Simulation summary

| Compound | Space group | Case | Method | Result | experimental value |
|---|---|---|---|---|---|
| AlCu3Ni2 | Pm | - | EAM (force field) | V/N 12.3 A^3/atom | - |
| Ge3Si3N8 | Imm2 | - | LDA | static dielectric constant κ 13.9 | - |
| ordered Cd0.25Zn0.75S0.75Se0.25 | P3m1 | - | PET-MAD-S 1.6+D3(BJ) (machine-learned potential) | lowest q = 0 optical phonon frequency ν_opt (minus sign if imaginary) 36.84 cm-1 | - |
| V2OsO6 | P42/mnm | - | PBE+U | a-axis length 4.559 angstrom; length of lattice vector c 9.257 angstrom | - |
| zinc blende Si0.5Ge0.5 | F-43m | under biaxial strain of -1.5% in the (001) plane | PBEsol | mass density 3.972 g cm⁻³; ⟨d_NN⟩ 2.392 angstrom; distance from germanium to the closest atom in its first coordination shell 2.392 angstrom; longest Ge bond length in the first coordination shell 2.392 angstrom; relative change in the (001) interplanar spacing 1.158 % | - |
| AlInO3 | R3c | +2% strain applied along the [1-100] axis | PW91 | calculated lowest direct bandgap 2.453 eV | - |
| Fe5Pt3Ni4 | Pm | - | optB88-vdW | D(E) averaged from about 0.4 eV below to about 0.4 eV above E_F 0.964 states/eV per atom; spin polarization near E_F -38.14 %; largest single-site spin moment (m_max) 2.835 μB | - |
| Ge2O6SnZr | R3m | at 6 gigapascals | PET-MAD-S 1.6 (machine-learned potential) | V/N 13.4 A^3/atom | - |
| germanium dioxide | Pccn | under biaxial strain of +4.5% in the (001) plane | HSE06@PBE | calculated band gap E_g 4.63 eV | unstrained GeO2 (amorphous): optical gap = 5.6 eV (absorption edge, fused glass) |
| ordered In0.625Al0.375P | R3m | ordered R3m structure with 38% unlike-atom pairs | PBEsol | relative energy vs. the R3m ordering with 25% heteroatomic pairs -1.332 meV atom⁻¹ | - |
| NbW3Se8 | P-6m2 | - | GFN1-xTB (tight binding) | elastic constant C33 89.44 GPa; elastic constant C44 9.94 GPa | - |
| SnO | Pmn21 | +0.5% biaxial strain in the (010) plane | PBE+D3(BJ) | lowest q = 0 optical phonon frequency ν_opt (minus sign if imaginary) 95.42 cm-1; mean clamped-ion dielectric constant 7.394; static refractive index n(0) averaged over directions 2.719 | unstrained SnO (P4/nmm): refractive index = 2.78 (at 589 nm) |